Simulation summary

[r2SCAN] P atom at the [11̄00]-axis symmetric tilt grain boundary on the (112̄4) plane of hcp Ru, one solute per 0.65 nm² of boundary area (remark: not checked against measurements; the host has moments that may be an artifact): ΔE_seg,FS from substitutional bulk Ru, minimum-energy site on either fracture surface, negative if bound = -3.42 eV